DFT results

1. Ba3CaTi4O12 (barium calcium titanium oxide) (Im-3m): PBE0 (remark: doubtful: it includes the strain energy of another functional's geometry) E_mix (ref. BaTiO3 and CaTiO3, both Pm-3m) 9.375 meV atom⁻¹